{"compound": "HgBrI", "space_group": "P-4m2", "method": "RPBE+D3", "reciprocal of the direction-averaged inverse hole effective mass [m0]": 0.563}
{"compound": "TiNbO4", "space_group": "P-4m2", "method": "r²SCAN", "total magnetic moment per atom [μ_B/atom]": 0.17}
{"compound": "Pb2OF5", "space_group": "C2/m", "system": "on the lattice of Sn2OF5", "method": "GGA-PBE", "theoretical minimum direct energy gap [eV]": 1.678}
{"compound": "L10 FeNi", "system": "-1% biaxial strain in the (001) plane", "method": "GGA-PBEsol", "N(E) within ~0.2 eV of EF [states/eV per atom]": 0.648, "average vF [10⁵ m/s]": 4.531, "spin polarization P close to the Fermi level [%]": -25.74, "largest atomic spin magnetic moment [μ_B]": 2.493, "strain-induced change in total energy [meV atom⁻¹]": 2.333, "average in-plane stress (σxx + σyy)/2 (tensile > 0) [GPa]": -3.050, "measured": "unstrained Fe0.5Ni0.5 (alloy, Fm-3m): ordered moment = 2.6 μB (for Fe, neutron diffraction and magnetometry)"}
{"compound": "In2Ga2AlN5", "space_group": "C2221", "system": "-0.5% uniaxial strain along [010]", "method": "AM05", "electron band mass [m0]": 0.11}
{"compound": "As3Ga3N4Sb2", "space_group": "P3m1", "system": "at 2 GPa", "method": "LDA", "N(E) within ~0.4 eV of EF [states/eV per atom]": 0.330}
{"compound": "ScInN2", "space_group": "R-3m", "system": "-1.6% biaxial strain in the (0001) plane", "method": "GGA-PBE", "strain-induced change in total energy [meV atom⁻¹]": 8.307, "average in-plane stress (σxx + σyy)/2 (tensile > 0) [GPa]": -6.963}
{"compound": "MgHgZnS3", "space_group": "P3m1", "system": "-1.6% biaxial strain in the (0001) plane", "method": "GGA-PBEsol", "strain-induced change in total energy [meV atom⁻¹]": 3.897, "average in-plane stress (σxx + σyy)/2 (tensile > 0) [GPa]": -1.683}